According to HISS, tetragonal Fe$_7$InCN [P4/nmm] (remark: doubtful: it includes the strain energy of another functional's geometry) has a total energy with respect to the F$\bar{4}$3m-ordered phase of -20.82 meV/atom. At the DFT (PBEsol) level, tetragonal Ca$_4$ZnO$_5$ [I4] shows a mean atomic volume of 13 Å^3/atom. At the r²SCAN+rVV10 level, TiW2Re4 [I4mm] (remark: doubtful: it includes the strain energy of another functional's geometry) shows a formation energy per atom of -0.1 eV/atom. At the SCAN level, tetragonal AgCdSeF [P4/nmm] (remark: doubtful: it includes the strain energy of another functional's geometry) shows a formation energy per atom of -1.0 eV/atom. According to DFT (r2SCAN), rhombohedral CdSnO$_3$ (+1% axial strain in the [11$\bar{2}$0] direction) has a mean atomic volume of 13 Å^3/atom. At the hybrid DFT (HSE06) level, cubic diamond (C) shows a calculated smallest direct gap of 7.047 eV and an energy relative to the C2/m phase of -224.2 meV/atom. When C (Fd-3m) is measured, the smallest direct gap is 7.12 eV (diamond, single crystal, 133 K, reflectance). At the r²SCAN-L level, MnFe2Co [I4/mmm] shows a calculated bandgap of 0.0 eV. According to WC, tetragonal InGa$_2$BSb$_4$ [P$\bar{4}$m2] has a calculated bandgap of 0.0 eV.